| Crystal | Space group | System | Theory | Remark | Result | observed |
|---|---|---|---|---|---|---|
| KMnF2Cl2 | C2/m | neutral K vacancy, 24-atom cell, from the pure elements | hybrid DFT (HSE06) | not the ground state; doubtful: it includes the strain energy of another functional's geometry | formation energy 5.9 eV | - |
| (001)-oriented Ag2Pd surface | I4/mmm | 11.8 Å thick film | WC | - | surface energy 1.3 J/m2 | - |
| NbTa2SiC4 | P3m1 | P substituting for C (next to 1 Nb and 3 Ta), site fraction 1/16 | HISS | - | density of states within about 0.4 eV of the Fermi level 0.274 states/eV per atom | - |
| SrClBr | P4/nmm | neutral Br self-interstitial, 24-atom simulation cell | PBEsol+SOC | - | net spin moment of the cell 0.959 μB; largest spin moment on one atom 0.281 μB; largest orbital moment on one atom, in size 0.222 μB | - |
| (10-10)-oriented Pd3Ti3Ge2Si surface | P-62m | 17.0 Å thick film | DFT (PBEsol) | - | work function 3.8 eV | - |
| (001)-oriented Sc3Te2Se2 surface | C2/m | 13.6 Å thick film | DFT (PBEsol) | - | surface energy 0.4 J/m2 | - |
| CaOCl | C2/m | two-dimensional (2D) nanosheet, thickness 1 layer | vdW-DF-C09 | - | formation energy -2.5 eV/atom | - |
| HfFeGa5 | P4/mmm | - | PET-OMat-S (machine-learned potential) | - | volume 16 Å³/atom | - |
| Tl5LaTe4 | C2/m | - | DFT (PBEsol) | - | bulk modulus 25 GPa | - |
| PdVTe4 | - | Bi substituting for vanadium in a sheet, site fraction 1/6 | SevenNet-0 (machine-learned potential) | - | substitution energy 1.1 eV | - |
| Cu2La2O5 | Pbam | - | TM | - | density of states within about 0.4 eV of the Fermi level 0.249 states/eV per atom | - |
| cubic AlF3 | - | neutral interstitial He, Al-rich environment, 64 atoms per supercell | r²SCAN+D3(BJ)-ATM | - | formation energy 0.1 eV | - |
| (100)-oriented InCaO2Cl surface | C2/m | 21.6 Å thick film | DFT (PBEsol) | - | electron affinity 4.3 eV | - |
| (100)-oriented Al2GaN3 surface | I-4m2 | 9.4 Å thick film | r²SCAN+D3(BJ) | - | ionization potential 5.9 eV | - |
| Ru2LaB2 | - | slab cut parallel to the (010) plane, thickness ~9 Å, Ce replacing the outermost La atoms | DFT (r2SCAN) | - | density of states within about 0.2 eV of the Fermi level 0.656 states/eV per atom; spin polarisation near the Fermi level 12.83 %; largest spin moment on one atom 0.981 μB | - |
| (010)-oriented ordered Hf0.5Ti0.5Ni surface | P21/m | 9.9 Å thick film | r²SCAN+rVV10 | - | density of states within about 0.2 eV of the Fermi level 0.830 states/eV per atom | - |
| Ir3Sc3Ge2Si | P31m | - | r²SCAN+SOC | - | density of states within about 0.4 eV of the Fermi level 0.308 states/eV per atom | - |
| RhLi2K2O4 | C2/m | Na substituting for Li, with 12.5% sodium | DFT (r2SCAN) | - | net spin moment of the cell 4 μB; largest spin moment on one atom 0.653 μB | - |
| In3CuPd12 | P4/mmm | Hg substituting for In (site 1 of 2), site fraction 1/6 | DFT (r2SCAN) | - | substitution energy 1.3 eV | - |
| ordered YGa1.5Al1.5 | R-3m | - | MACE-MPA-0 (machine-learned potential) | - | elastic constant C44 46.92 GPa; Poisson's ratio (Hill average) 0.259; longitudinal speed of sound in a polycrystal 4.933 km/s; transverse speed of sound in a polycrystal 2.815 km/s; elastic Debye temperature 346.0 K | - |
| Ru2Ni2Cu | I4/mmm | (110) surface, 3.7 Å film | BEEF-vdW | doubtful: it includes the strain energy of another functional's geometry | surface energy 2.4 J/m2 | - |
| SnSi2Ge3 | P-4m2 | Bi substituting for Ge (site 2 of 4), site fraction 1/12 | DFT (r2SCAN) | - | substitution energy 1.5 eV | - |
| Ni8Zr | I4/mmm | - | N12 | doubtful: it includes the strain energy of another functional's geometry | formation energy -0.2 eV/atom | - |
| BSe | P-3m1 | - | HSE06+D3 | - | electron effective mass 0.35 m_e | - |
| TiWN2 | P3m1 | - | DFT (PBEsol) | - | volume 12 Å³/atom | - |
| Mg2NiGa8 | P4/mmm | neutral Ga vacancy (site 1 of 3), 33-atom cell, from the pure elements | PET-OMat-S (machine-learned potential) | - | formation energy 0.2 eV | - |
| Ni5PtSe8 | I-4m2 | neutral Ni vacancy defect (4-fold site), 28-atom simulation cell | DFT (PBEsol) | - | density of states within about 0.4 eV of the Fermi level 0.557 states/eV per atom | - |
| YbH2O2Cl | P21/m | F substituting for Cl, site fraction 1/4 | DFT (r2SCAN) | - | lattice constant a 6.205 Å; lattice constant b 3.487 Å; lattice constant c 6.621 Å; mean distance from the doped site to its 3 nearest neighbours 2.358 Å; change in volume per atom -1.278 % | - |
| In4NP3 | - | (11-20) film, about 10 Å thick, with As for the outermost P | DFT (r2SCAN) | - | ionization potential 5.2 eV | - |
| (100)-oriented Ni3PtFe3 surface | I4mm | 3.8 Å thick film | DFT (r2SCAN) | - | magnetic moment 1.8 μB/atom | - |
| rhombohedral Al4C3 | R-3m | - | DFT-LDA | - | calculated widest gap near the Fermi level 1.327 eV; calculated gap between filled and empty levels 1.327 eV | band gap 3.0 eV (approximate value) |
| Al5GaN3As3 | P1 | - | DFT (PBEsol) | - | density of states within about 0.4 eV of the Fermi level 0.177 states/eV per atom | - |